CaMg2InO [P4/mmm]; LDA (remark: doubtful: the cell and its end members may not have kept one structure); mixing enthalpy with respect to Pm-3m Ca3InO and Pm-3m Mg3InO: 1.882 meV per atom